Computed values

When a neutral missing boron atom in BMgPtRh2 in P4/mmm (30-atom simulation cell) is calculated with optB88-vdW, the density of states within about 0.4 eV of the Fermi level is 0.810 states/eV per atom.